Computed values

Na4Ta3NbSe6Te2 (space group Cm)
functional: SevenNet-l3i5 (machine-learned potential)
energy of mixing from Na2Nb2Se3Te and Na2Ta2Se3Te in the P3m1 structure: -1.630 meV/atom